DFT results

TM run on V3NbHf2N6 (P3m1), at the lattice parameters of Cr3NbHf2N6 finished: density of states within about 0.4 eV of the Fermi energy = 0.591 states/eV per atom
optB86b-vdW run on IrNi4Ag (P3m1) finished: volume = 12.6 Å³/atom